Calculated properties

formula	symmetry	theory	result
CuGaSeS	I212121	r2SCAN meta-GGA	electron m* (∥ c) 0.14 m_0; electron effective mass along the a axis 0.14 m_0; electron effective mass me* along the b direction 0.15 m_0
GdYSe2F2	P4mm	HSE06 hybrid DFT	theoretical VBM–CBM gap 1.83 eV
Y2PdPt3Al4	P-4m2	r2SCAN meta-GGA	minimum platinum–aluminum bond distance d_min 2.44 Å; minimum palladium–aluminum bond distance d_min 2.49 Å; minimum yttrium–platinum bond distance d_min 3.19 Å
C4H3NO3	P21/c	r2SCAN+rVV10	number of electrons in occupied 2p states per N atom 3.8; centroid of the occupied N 2p PDOS (E_VBM = 0) -6.56 eV